Simulation summary

| compound | symmetry | system | method | remark | result |
|---|---|---|---|---|---|
| MoP | P-6m2 | free-standing 0.65 nm thick (11-20) film, 4 atomic layers, with 5.6 O atoms/nm² adsorbed in an ordered layer on the top face, 300 K, current along [0001] | PBEsol on rescaled r²SCAN geometries | not checked against measurements; a lower magnetic state may have been missed; functionals differ widely on its moments | Sharvin conductance per unit width 4.08 G₀/nm; Sharvin conductance per unit area 0.492 ×10¹⁵ S/m²; conductance per unit cross section relative to bulk in the ballistic limit 0.648; ratio of electrical conductivity to that of the bulk for a common constant relaxation time 0.350; ballistic conductance relative to the clean film along the same crystal direction 0.724 |
| hexagonal Re | P63/mmc | unsupported (10-10) film with a thickness of 1.91 nm, made, 16 atomic layers, both surfaces Re-terminated and cleaved 0.80 Å above the next layer, T = 300 K, transport along [0001] | RPBE on rescaled r²SCAN geometries | not checked against measurements | ballistic electrical conductance per unit width with a rigid -0.2 eV shift of the Fermi level 28.1 G₀/nm; ballistic electrical conductance per unit width with a rigid -0.1 eV shift of the Fermi level 28.3 G₀/nm; ballistic electrical conductance per unit width with a rigid +0.1 eV shift of the Fermi level 26.0 G₀/nm; ballistic electrical conductance per unit width with a rigid +0.2 eV shift of the Fermi level 25.6 G₀/nm |
| cubic PtAl2 | Fm-3m | unsupported (110) film with a thickness of 0.21 nm, made, 1 monolayer, 300 K, transport along [1-10] | RPBE on rescaled r²SCAN geometries | not checked against measurements | ballistic electrical conductance per unit width with a rigid -0.2 eV shift of the Fermi level 2.45 G₀/nm; ballistic electrical conductance per unit width with a rigid -0.1 eV shift of the Fermi level 2.91 G₀/nm; ballistic electrical conductance per unit width with a rigid +0.1 eV shift of the Fermi level 3.62 G₀/nm; ballistic electrical conductance per unit width with a rigid +0.2 eV shift of the Fermi level 4.01 G₀/nm |
| Pd2Al3 | P-3m1 | free-standing 1.9 nm thick (10-10) film, 16 atomic layers, both faces Al-terminated, 300 K, current along [1-210] | PBEsol + non-self-consistent spin-orbit coupling on rescaled r²SCAN geometries | not checked against measurements | ballistic electrical conductance per unit width with a rigid -0.2 eV shift of the Fermi level 11.8 G₀/nm; ballistic electrical conductance per unit width with a rigid -0.1 eV shift of the Fermi level 11.7 G₀/nm; ballistic electrical conductance per unit width with a rigid +0.1 eV shift of the Fermi level 11.2 G₀/nm; ballistic electrical conductance per unit width with a rigid +0.2 eV shift of the Fermi level 13.2 G₀/nm |
| cubic OsAl | Pm-3m | unsupported (111) film with a thickness of 1.82 nm, made, 21 atomic layers thick, Al-terminated top and bottom, current in the [1-21] direction at 300 K | PBEsol + non-self-consistent spin-orbit coupling on rescaled r²SCAN geometries | not checked against measurements | Sharvin conductance per unit width 17.3 G₀/nm; Sharvin conductance per unit area 0.737 ×10¹⁵ S/m²; conductance per unit cross section relative to bulk in the ballistic limit 0.591; ratio of electrical conductivity to that of the bulk for a common constant relaxation time 0.332 |
| tetragonal NbAs | I41md | unsupported (112) film with a thickness of 0.68 nm, made, thickness: 6 atomic layers, non-equivalent faces, top termination: Nb, top-side adsorbate: O (ordered, 3.2 atoms/nm²), T = 300 K, J ∥ [1-10] | PBEsol + non-self-consistent spin-orbit coupling on rescaled r²SCAN geometries | not checked against measurements; functionals differ widely on its moments | Sharvin conductance per unit width 1.70 G₀/nm; Sharvin conductance per unit area 0.196 ×10¹⁵ S/m²; conductance per unit cross section relative to bulk in the ballistic limit 3.74; ratio of electrical conductivity to that of the bulk for a common constant relaxation time 1.16 |
| hexagonal TaN | P-6m2 | unsupported (11-20) film with a thickness of 2.94 nm, made, conduction along [0001] at 300 K, 20 atomic planes thick | PBEsol on rescaled r²SCAN geometries | not checked against measurements | ballistic electrical conductance per unit width with a rigid -0.2 eV shift of the Fermi level 7.62 G₀/nm; ballistic electrical conductance per unit width with a rigid -0.1 eV shift of the Fermi level 7.32 G₀/nm; ballistic electrical conductance per unit width with a rigid +0.1 eV shift of the Fermi level 7.06 G₀/nm; ballistic electrical conductance per unit width with a rigid +0.2 eV shift of the Fermi level 7.41 G₀/nm |
| cubic Ni | Fm-3m | unsupported (111) film with a thickness of 3 nm, made, conduction along [10-1] at 300 K, 15 atomic planes thick | PBEsol | not checked against measurements | Sharvin conductance per unit width 62.1 G₀/nm; Sharvin conductance per unit area 1.61 ×10¹⁵ S/m²; conductance per unit cross section relative to bulk in the ballistic limit 0.843; ratio of electrical conductivity to that of the bulk for a common constant relaxation time 0.811; relative contribution of the majority spin channel to the total ballistic conductance 32 % |
| tetragonal Ru2Al3 | I4/mmm | unsupported (110) film with a thickness of 0.87 nm, made, conduction along [1-1-1] at 300 K, 4 atomic planes thick | r2SCAN | not checked against measurements | ballistic electrical conductance per unit width with a rigid -0.2 eV shift of the Fermi level 4.94 G₀/nm; ballistic electrical conductance per unit width with a rigid -0.1 eV shift of the Fermi level 4.82 G₀/nm; ballistic electrical conductance per unit width with a rigid +0.1 eV shift of the Fermi level 4.81 G₀/nm; ballistic electrical conductance per unit width with a rigid +0.2 eV shift of the Fermi level 4.72 G₀/nm |
| tetragonal Al3Hf | I4/mmm | unsupported (112) film with a thickness of 0.7 nm, made, D022 structure, 3 atomic planes, 300 K, transport direction [11-1] | r2SCAN | not checked against measurements | Sharvin conductance per unit width 3.91 G₀/nm; Sharvin conductance per unit area 0.430 ×10¹⁵ S/m²; conductance per unit cross section relative to bulk in the ballistic limit 0.886; ratio of electrical conductivity to that of the bulk for a common constant relaxation time 0.469 |
| hexagonal Co | P63/mmc | unsupported (0001) film with a thickness of 2.38 nm, made, conduction along [1-100] at 300 K, 12 atomic planes thick | r²SCAN on rescaled PBEsol geometries | not checked against measurements | Sharvin conductance per unit width 30.6 G₀/nm; Sharvin conductance per unit area 0.988 ×10¹⁵ S/m²; conductance per unit cross section relative to bulk in the ballistic limit 0.960; ratio of electrical conductivity to that of the bulk for a common constant relaxation time 1.02; relative contribution of the majority spin channel to the total ballistic conductance 53 % |
| cubic Nb3Al | Pm-3n | unsupported (110) film with a thickness of 1.01 nm, made, 11-atomic-layer slab, both surfaces Nb-terminated, unrelaxed spacing of 0.92 Å to the subsurface Al layer, T = 300 K, transport along [001] | r2SCAN | not checked against measurements; magnetic here, unlike the bulk, perhaps spuriously; functionals differ widely on its moments; another spin state competes | ballistic electrical conductance per unit width with a rigid -0.2 eV shift of the Fermi level 5.92 G₀/nm; ballistic electrical conductance per unit width with a rigid -0.1 eV shift of the Fermi level 6.25 G₀/nm; ballistic electrical conductance per unit width with a rigid +0.1 eV shift of the Fermi level 5.51 G₀/nm; ballistic electrical conductance per unit width with a rigid +0.2 eV shift of the Fermi level 4.46 G₀/nm |
| tetragonal Os2Al3 | I4/mmm | unsupported (110) film with a thickness of 0.66 nm, made, conduction along [1-10] at 300 K, 3 atomic planes thick | RPBE on rescaled r²SCAN geometries | not checked against measurements | ballistic electrical conductance per unit width with a rigid -0.2 eV shift of the Fermi level 6.11 G₀/nm; ballistic electrical conductance per unit width with a rigid -0.1 eV shift of the Fermi level 6.39 G₀/nm; ballistic electrical conductance per unit width with a rigid +0.1 eV shift of the Fermi level 6.15 G₀/nm; ballistic electrical conductance per unit width with a rigid +0.2 eV shift of the Fermi level 5.24 G₀/nm |
| cubic Ag | Fm-3m | unsupported (111) film with a thickness of 0.71 nm, made, slab of 3 atomic layers, ordered H adlayer (6.9 atoms/nm²) on the top surface, 300 K, transport along [1-21] | PBEsol on rescaled r²SCAN geometries | not checked against measurements | Sharvin conductance per unit width 5.56 G₀/nm; Sharvin conductance per unit area 0.613 ×10¹⁵ S/m²; conductance per unit cross section relative to bulk in the ballistic limit 0.692; ratio of electrical conductivity to that of the bulk for a common constant relaxation time 0.488; ballistic conductance relative to the clean film along the same crystal direction 0.660 |
| orthorhombic RhSi | Pnma | unsupported (010) film with a thickness of 0.31 nm, made, conduction along [001] at 300 K, 2 atomic planes thick | PBEsol + non-self-consistent spin-orbit coupling on rescaled r²SCAN geometries | not checked against measurements; very sensitive to the Fermi level | Sharvin conductance per unit width 1.84 G₀/nm; Sharvin conductance per unit area 0.463 ×10¹⁵ S/m²; conductance per unit cross section relative to bulk in the ballistic limit 1.97; ratio of electrical conductivity to that of the bulk for a common constant relaxation time 1.88 |
| cubic ScAl | Pm-3m | unsupported (110) film with a thickness of 1.19 nm, made, conduction along [1-10] at 300 K, 5 atomic planes thick | RPBE on rescaled r²SCAN geometries | not checked against measurements | ballistic electrical conductance per unit width with a rigid -0.2 eV shift of the Fermi level 4.51 G₀/nm; ballistic electrical conductance per unit width with a rigid -0.1 eV shift of the Fermi level 4.96 G₀/nm; ballistic electrical conductance per unit width with a rigid +0.1 eV shift of the Fermi level 6.33 G₀/nm; ballistic electrical conductance per unit width with a rigid +0.2 eV shift of the Fermi level 7.08 G₀/nm |
| tetragonal TaP | I41md | unsupported (001) film with a thickness of 0.57 nm, made, thickness: 4 atomic layers, termination: asymmetric (Ta on top), top-side adsorbate: ordered O at 9 atoms/nm², temperature: 300 K, transport axis: in-plane <100> with the higher conductance | PBEsol on rescaled r²SCAN geometries | not checked against measurements | ballistic electrical conductance per unit width with a rigid -0.2 eV shift of the Fermi level 3.32 G₀/nm; ballistic electrical conductance per unit width with a rigid -0.1 eV shift of the Fermi level 4.14 G₀/nm; ballistic electrical conductance per unit width with a rigid +0.1 eV shift of the Fermi level 4.31 G₀/nm; ballistic electrical conductance per unit width with a rigid +0.2 eV shift of the Fermi level 4.33 G₀/nm |
| OsSi | Pm-3m | free-standing 0.21 nm thick (110) film, 1 atomic layer, 300 K, current along [001] | RPBE on rescaled r²SCAN geometries | not checked against measurements | Sharvin conductance per unit width 4.45 G₀/nm; Sharvin conductance per unit area 1.64 ×10¹⁵ S/m²; conductance per unit cross section relative to bulk in the ballistic limit 3.60; ratio of electrical conductivity to that of the bulk for a common constant relaxation time 1.84; relative contribution of the majority spin channel to the total ballistic conductance 36 % |
| trigonal Cu2Al3 | P-3m1 | unsupported (10-10) film with a thickness of 0.78 nm, made, 7 atomic layers thick, Al-terminated top and bottom, current in the [1-210] direction at 300 K | r2SCAN | not checked against measurements | ballistic electrical conductance per unit width with a rigid -0.2 eV shift of the Fermi level 7.74 G₀/nm; ballistic electrical conductance per unit width with a rigid -0.1 eV shift of the Fermi level 7.99 G₀/nm; ballistic electrical conductance per unit width with a rigid +0.1 eV shift of the Fermi level 9.27 G₀/nm; ballistic electrical conductance per unit width with a rigid +0.2 eV shift of the Fermi level 8.24 G₀/nm |
| orthorhombic NiSi | Pnma | unsupported (100) film with a thickness of 1.28 nm, made, 20 atomic layers thick, terminated on each side by Si 0.87 Å above the next Ni plane before relaxation, ordered top-side N adsorption at 5.4×10¹⁴ atoms/cm², [001] transport at 300 K | PBEsol on rescaled r²SCAN geometries | not checked against measurements; partly reconstructed from the ideal cut; functionals differ widely on its moments | Sharvin conductance per unit width 5.14 G₀/nm; Sharvin conductance per unit area 0.312 ×10¹⁵ S/m²; conductance per unit cross section relative to bulk in the ballistic limit 0.611; ratio of electrical conductivity to that of the bulk for a common constant relaxation time 0.265; ballistic conductance relative to the clean film along the same crystal direction 0.808 |
| tetragonal TiAl | P4/mmm | unsupported (111) film with a thickness of 3.01 nm, made, 13 atomic layers thick, transport along [11-2] at 300 K, indices refer to the four-atom unit cell | RPBE on rescaled r²SCAN geometries | not checked against measurements; functionals differ widely on its moments | Sharvin conductance per unit width 18.2 G₀/nm; Sharvin conductance per unit area 0.464 ×10¹⁵ S/m²; conductance per unit cross section relative to bulk in the ballistic limit 0.582; ratio of electrical conductivity to that of the bulk for a common constant relaxation time 0.387; relative contribution of the majority spin channel to the total ballistic conductance 55 % |
| cubic TaC | Fm-3m | unsupported (100) film with a thickness of 0.22 nm, made, 1 monolayer, 300 K, transport along [011] | RPBE on rescaled r²SCAN geometries | not checked against measurements | ballistic electrical conductance per unit width with a rigid -0.2 eV shift of the Fermi level 2.08 G₀/nm; ballistic electrical conductance per unit width with a rigid -0.1 eV shift of the Fermi level 1.89 G₀/nm; ballistic electrical conductance per unit width with a rigid +0.1 eV shift of the Fermi level 1.74 G₀/nm; ballistic electrical conductance per unit width with a rigid +0.2 eV shift of the Fermi level 1.84 G₀/nm |
| Al3Ir | P63/mmc | free-standing 1.2 nm thick (10-10) film, 10 atomic layers, both faces Al-terminated, 300 K, current along [1-210] | r2SCAN | not checked against measurements; partly reconstructed from the ideal cut | ballistic electrical conductance per unit width with a rigid -0.2 eV shift of the Fermi level 5.36 G₀/nm; ballistic electrical conductance per unit width with a rigid -0.1 eV shift of the Fermi level 5.08 G₀/nm; ballistic electrical conductance per unit width with a rigid +0.1 eV shift of the Fermi level 5.31 G₀/nm; ballistic electrical conductance per unit width with a rigid +0.2 eV shift of the Fermi level 5.18 G₀/nm |
| tetragonal WSi2 | I4/mmm | unsupported (110) film with a thickness of 1.14 nm, made, slab of 5 atomic layers, ordered Cl adlayer (5.6 atoms/nm²) on the top surface, 300 K, transport along [1-10] | PBEsol on rescaled r²SCAN geometries | not checked against measurements | ballistic electrical conductance per unit width with a rigid -0.2 eV shift of the Fermi level 5.30 G₀/nm; ballistic electrical conductance per unit width with a rigid -0.1 eV shift of the Fermi level 6.26 G₀/nm; ballistic electrical conductance per unit width with a rigid +0.1 eV shift of the Fermi level 5.91 G₀/nm; ballistic electrical conductance per unit width with a rigid +0.2 eV shift of the Fermi level 6.19 G₀/nm |